Calculated properties

1. symmetric (310)[001] tilt GB (Σ = 5) in L1_2-phase Al3Sc decorated with B interstitials, 0.95 solutes per nm² of boundary: DFT-r2SCAN shortest B-Al distance 2.10 Å, shortest B-Sc distance 2.27 Å, expansion normal to the boundary, relative to the clean one 0.02 Å